DFT results

Q: What does PBEsol give for Sn2SeTe (space group P4/mmm)?
A: The enthalpy of formation is -0.33 eV/atom.

Task: estimate the vdW-DF-C09 result for WMoSe2Te2 (space group P-6m2).
Answer: enthalpy of formation -0.37 eV/atom

Task: estimate the r2SCAN result for the titanium tungsten silicide TiW3Si8 (space group Immm).
Answer: enthalpy of formation -0.33 eV/atom

Q: What does PBEsol give for the Ni-Pd-Sn compound Ni3Pd3Sn2 (space group Pmm2)?
A: The enthalpy of formation is -0.31 eV/atom.

Task: estimate the PET-OMat-S (machine-learned potential) result for TaTi2NiSi4 (space group Pm).
Answer: enthalpy of formation -0.49 eV/atom

Q: What does r2SCAN give for PbGeSi6 (space group P3m1) (remark: doubtful: it includes the strain energy of another functional's geometry)?
A: The enthalpy of formation is 0.19 eV/atom.

Q: What does LDA give for the barium scandium silver antimonide BaScAg2Sb4 (space group P4mm)?
A: The enthalpy of formation is -0.52 eV/atom.

Task: estimate the SevenNet-0 (machine-learned potential) result for ordered TaGa0.5Al0.5 (space group Pmmm) (remark: doubtful: it relaxed to a cell whose proportions differ from the given one's by over 8%).
Answer: enthalpy of formation -0.25 eV/atom

Q: What does PBE+D3(BJ) give for InVS2Se2 (space group P3m1)?
A: The enthalpy of formation is -0.42 eV/atom.

Q: What does MACE-MPA-0 (machine-learned potential) give for the indium scandium selenide InScSe2 (space group I4/mcm)?
A: The enthalpy of formation is -1.01 eV/atom.

Q: What does PBEsol give for GaAlN2 (space group P3m1) (P3m1 order with 33% unlike pairs)?
A: The enthalpy of formation is -1.07 eV/atom.

Task: estimate the PBE result for ordered SnS0.5Se0.5 (space group Imma).
Answer: enthalpy of formation -0.41 eV/atom

Task: estimate the LDA result for the silver gallium oxide AgGaO2 (space group P3m1).
Answer: enthalpy of formation -1.13 eV/atom

Q: What does PET-OMat-S (machine-learned potential) give for Ta2SiS (space group Amm2)?
A: The enthalpy of formation is -0.15 eV/atom.

Q: What does rev-vdW-DF2 give for AlSbSeTe2 (space group R3m)?
A: The enthalpy of formation is -0.34 eV/atom.

Task: estimate the PET-MAD-S 1.6 (machine-learned potential) result for L11 PtCu (space group R-3m).
Answer: enthalpy of formation -0.19 eV/atom